compound	symmetry	case	method	remark	substitution energy E_sub [eV]
ZrMoS4	P-6m2	Br substituting for S (next to 3 Mo), 1 in 16	LAK	doubtful: it includes the strain energy of another functional's geometry	0.7